{"formula": "α-Ge", "case": "substitutional O (OGe), energetically preferred configuration in each charge state", "xc": "r2SCAN", "relaxation volume (charge -1, Fermi level at the valence band top) [Å³]": -10.7, "relaxation volume (charge -1, Fermi level at the conduction band bottom) [Å³]": -18.1, "slope of the formation energy with tensile biaxial strain in the (001) plane (charge -1, Fermi level at the valence band top, minimum over orientations) [meV/%]": -3, "slope of the formation energy with tensile biaxial strain in the (001) plane (charge -1, Fermi level at the valence band top, maximum over orientations) [meV/%]": 192, "slope of the formation energy with tensile strain under uniaxial stress along [110] (charge -1, Fermi level at the valence band top, minimum over orientations) [meV/%]": -1, "slope of the formation energy with tensile strain under uniaxial stress along [110] (charge -1, Fermi level at the valence band top, maximum over orientations) [meV/%]": 132}
{"formula": "gaseous CH3NCNCH3", "case": "10 Pa diluted in 100 Pa N2", "xc": "unimolecular rate theory on ωB97M-V//PBE0-D3(BJ)", "remark": "this method missed its lab check on main-group rates; faster routes may be missing", "log10 of an upper bound on the total one-step unimolecular decomposition rate in s⁻¹ (100 °C)": -22.6, "log10 of an upper bound on the total one-step unimolecular decomposition rate in s⁻¹ (200 °C)": -13.9, "log10 of an upper bound on the total one-step unimolecular decomposition rate in s⁻¹ (300 °C)": -8.3, "log10 of an upper bound on the total one-step unimolecular decomposition rate in s⁻¹ (400 °C)": -4.4, "temperature at which an upper bound on the total one-step unimolecular decomposition rate reaches 0.01 s⁻¹ [°C]": 485}
{"formula": "amorphous In-Zn oxide (In:Zn = 2:1)", "case": "interstitial H (charge 0; as H on metal; nearest metals Zn at 1.7 Å, In at 2.1 Å, Zn at 3.0 Å, Zn at 3.3 Å and In at 3.4 Å)", "xc": "r2SCAN", "remark": "not checked against measurements; a learned potential made the glass; the structure isn't a minimum in HSE06; this form is never the stable one in HSE06", "standard deviation of the whole ESR pattern from In, Ga and H hyperfine splittings [mT]": 28.3, "standard deviation of the whole ESR pattern from In, Ga and H hyperfine splittings (without the nucleus that adds most) [mT]": 14.7, "participation ratio of the spin (as a share of a cell of about 170 atoms)": 0.044}
{"formula": "bare (0001) face of ruthenium", "case": "tetrakis(dimethylamido)hafnium adsorbed on a full inhibitor layer of trimethylamine (bound by NMe3 → C3H8N* + ½ H2; 3.2 per nm²), less one molecule per cell,, 1.57 nm² supercell, gas pressure 10 Pa", "xc": "transition-state theory on rev-vdW-DF2//r²SCAN+rVV10", "remark": "not checked against measurements; with estimated vibrations", "log10 of the equilibrium fractional coverage by the intact molecule, ignoring reactions (250 °C)": -7.8}
{"formula": "bare (110) face of tungsten", "case": "reaction HfCl4 → HfCl3* + Cl* at a full inhibitor layer of tris(dimethylamino)(methyl)silane (bound by SiMe(NMe2)3 → SiC5H15N2* + C2H6N*; 1.3 per nm²), 1.48 nm² supercell, gas pressure 10 Pa", "xc": "transition-state theory on optB88-vdW//r²SCAN+rVV10", "remark": "not checked against measurements; a higher saddle may lie on the way; from a constrained structure, not a true saddle; the inhibitors move aside, over an unknown barrier; the top may be a constrained point on the way into the layer; with estimated vibrations", "Arrhenius activation energy of the reaction from the adsorbed state (250 °C) [eV]": 0.85, "log10 of the rate constant of the reaction from the adsorbed state in s⁻¹ (250 °C)": 3.1, "log10 of the reaction probability per collision (250 °C)": -8.9}
{"formula": "gas-phase reaction AsHMe2 → AsMe2 + H", "xc": "r²SCAN-D4//PBE0-D3(BJ)", "bond dissociation enthalpy at 298 K [kJ/mol]": 294.1}
{"formula": "bare, unpassivated amorphous InGaZnO4", "case": "O atom (in ClMoO2; bonded to Mo) of reacted MoO2Cl2 (split into ClMoO2 (on Ga and O) and Cl (on Zn)), coverage 0.86 × 10¹⁴ cm⁻²", "xc": "r²SCAN ΔSCF on r²SCAN+rVV10 geometries", "remark": "its lab check passed, but had no case like this; one small patch, and a learned potential made the glass; other products may be lower; less sure, as electrons probably drifted into a level that the hole pulls down", "core-level O 1s binding energy (from the vacuum level of the adsorbate-free surface, calibrated to one measured line) [eV]": 537.74, "core-level O 1s binding-energy shift (relative to the substrate's own line) [eV]": 1.71, "final-state (screening) part of the O 1s shift (relative to the substrate's own line) [eV]": -0.07}
{"formula": "Al-doped rutile TiO2 with 2 Al replacing Ti and 1 O vacancy per 8 formula units", "case": "lowest arrangement found, (100) film at 0% biaxial strain, space group Cm, the ideal rutile cell's axes, single domain at 0 K and fixed strain", "xc": "LDA", "remark": "the same calculation in r2SCAN+rVV10 missed its lab check; r2SCAN+rVV10 missed a lab check of how strain shifts anatase's soft mode; undoped rutile TiO2 comes out much too soft", "polarization induced by 1 MV/cm (normal to the film, in the softer sense) [μC/cm²]": 2.80, "energy density stored at 1 MV/cm (normal to the film, in the softer sense) [J/cm³]": 1.42}
{"formula": "NH2/NH-terminated β-Si3N4(0001) (6.0 NH2 nm⁻², 6.0 NH nm⁻²)", "case": "band of the scissor of NH2 bonded to Si (one mode per cell) at the reacting site after the step N-H* + SiH3(NiPr2) → N-SiH3* + HNiPr2, computational cell 1.5 nm² in area", "xc": "rev-vdW-DF2", "remark": "such values missed their lab check in r2SCAN+rVV10; the product may have lower forms", "harmonic wavenumber [cm-1]": 1478}
{"formula": "surface reaction Ti(NH2)Br3* + H* ⟶ Ti(NH2)Br2* + HBr* on the N/Ti-terminated TiN(100) slab", "xc": "harmonic transition-state theory on r²SCAN+rVV10//rev-vdW-DF2", "remark": "the same calculation in rev-vdW-DF2 missed its lab check on barriers; freeing the products takes more than this barrier; only an estimate, as no saddle converged; a reactant or product has no intact minimum", "log10 of the forward rate constant in s⁻¹ (200 °C, per site at unit coverages)": -11.0, "log10 of the forward rate constant in s⁻¹ (300 °C, per site at unit coverages)": -6.5, "log10 of the forward rate constant in s⁻¹ (400 °C, per site at unit coverages)": -3.3}
{"formula": "amorphous SiO2 with a surface fluorine density of 4.1 nm⁻²", "case": "C atom (in C2H6Al; bonded to 3 H and Al; one of 2 alike) of reacted AlMe3 (split into C2H6Al (on F and O) and CH3 (on Si)), coverage 0.69 × 10¹⁴ cm⁻²", "xc": "r²SCAN ΔSCF on r²SCAN+rVV10 geometries", "remark": "its lab check passed, but had no case like this; one small patch, and a learned potential made the glass; the surface is metastable, as it has a lower form; other products may be lower", "core-level C 1s binding energy (from the vacuum level of the adsorbate-free surface, calibrated to one measured line) [eV]": 289.54}
{"formula": "wurtzite BeO with Zn on 4.17% of the cation sites", "case": "stress-free, one quasi-random Be46Zn2O48 cell", "xc": "LDA", "remark": "not checked against measurements", "electromechanical coupling kt² [%]": 0.7}
{"formula": "wurtzite GaN", "case": "Pb at the Ga position (PbGa), total magnetic moment 0 μB for q = +1 and 1 μB for q = 0", "xc": "r2SCAN", "remark": "such barriers missed their lab check, and real ones can be far lower", "classical capture barrier from the configuration-coordinate curves (hole capture at charge 0) [eV]": 0.82}
{"formula": "the reactant complex of the gas-phase protolysis ScCl3 + HN(CH3)2 → Sc(N(CH3)2)Cl2 + HCl", "case": "singlet", "xc": "ωB97X-D3(BJ)", "entropy at 298 K and 1 bar relative to the separated reactants [J/(mol K)]": -159.6, "total Hirshfeld charge on the first reactant's atoms [e]": -0.34}
{"formula": "Sc2Os5B4", "sg": "Pbam", "case": "DFT-r2SCAN optimised structure, c0 < a0 < b0", "xc": "r²SCAN + spin-orbit coupling + Boltzmann transport with a constant mean free path", "remark": "the same calculation in r2SCAN missed its lab check; so anisotropic that a polycrystal's value can lie far from the mean", "ordinary weak-field Hall coefficient at 295 K (negative if electron-like) (field along a) [×10⁻¹⁰ m³/C]": 12.3, "ordinary weak-field Hall coefficient at 295 K (negative if electron-like) (field along b) [×10⁻¹⁰ m³/C]": -29.2, "ordinary weak-field Hall coefficient at 295 K (negative if electron-like) (field along c) [×10⁻¹⁰ m³/C]": -9.16, "ordinary weak-field Hall coefficient at 295 K (negative if electron-like) (averaged over directions) [×10⁻¹⁰ m³/C]": -8.69}
{"formula": "Zn-doped, O-deficient tetragonal Hf0.5Zr0.5O2 (P42/nmc) with Zn on 3.12% of cation sites and compensating vacancies on 1.56% of O sites", "case": "zero stress, one Zr16Hf15ZnO63 special quasirandom structure (SQS)", "xc": "r²SCAN+rVV10", "mean Born effective charge of Zn [e]": 2.32, "mean Born effective charge of Hf [e]": 5.27, "mean Born effective charge of Zr [e]": 5.38, "mean Born effective charge of O [e]": -2.66}